Computed values

When AuIn [Pm] is calculated with r2SCAN meta-GGA, the mean nearest-neighbour (NN) distance of gold for a coordination number of 10 is 2.985 Å.